Computed values

[r2SCAN] TaHf₃N₂ (Cmcm, #63): reflectance dip wavelength = 540 nm, reflectivity at the dip = 40 %
[r2SCAN] Nb2Ni3Pt4 (C2/m): reflectance dip wavelength = 700 nm, reflectivity at the dip = 57 %
[r2SCAN] SrCaZn4 (F-43m): reflectance dip wavelength = 540 nm, reflectivity at the dip = 67 %
[r2SCAN] RhRuSrB₂ (I4̄m2, #119): reflectance dip wavelength = 460 nm, reflectivity at the dip = 30 %
[r2SCAN] Mg3Ni2IrIn3 (P-62m): reflectance dip wavelength = 570 nm, reflectivity at the dip = 47 %
[r2SCAN] Hf6C5O (C2/m): reflectance dip wavelength = 600 nm, reflectivity at the dip = 29 %
[r2SCAN] ZnIrRhHf (F4̄3m, #216): reflectance dip wavelength = 410 nm, reflectivity at the dip = 34 %
[r2SCAN] BaCu2In (R-3m): reflectance dip wavelength = 410 nm, reflectivity at the dip = 25 %